Compound & Space group & Theory & Remark & Bulk modulus [GPa] \\
\hline
Ba2Te2Se3S & Fmm2 & PET-OMAD-S (machine-learned potential) & - & 38 \\
InAl2As2Bi & Pm & SevenNet-0+D3(BJ) (machine-learned potential) & - & 53 \\
ZrMn2B4 & Imm2 & PBEsol & doubtful: it relaxed to a cell whose proportions differ from the given one's by over 8% & 223 \\
Ca6HfSe5S3 & Fmm2 & PBEsol & - & 49 \\
A15 Mo3Sn & Pm-3n & r²SCAN & - & 231 \\
BaCuZnAl & R3m & SevenNet-0 (machine-learned potential) & - & 42 \\
La2Ir2Ni & Immm & PBEsol & - & 125 \\
Na2HfF6 & P-31m & PET-MAD-S 1.6 (machine-learned potential) & - & 49 \\
In3GaS4 & Cmcm & PBEsol & - & 23 \\
Mg6In2N & Fm-3m & r²SCAN & - & 56 \\
MgCd2As2 & P-3m1 & PBEsol & - & 60 \\
YScB4 & Immm & SevenNet-0 (machine-learned potential) & - & 173 \\
Zr2TiAu & P4/mmm & PBEsol & - & 125 \\
ZrSb2O6F2 & P-3m1 & rVV10 & - & 45 \\
Ir5Pt3 & P4/mmm & PBEsol & - & 343 \\
Zr2FeGe & P21/m & SevenNet-0 (machine-learned potential) & - & 128 \\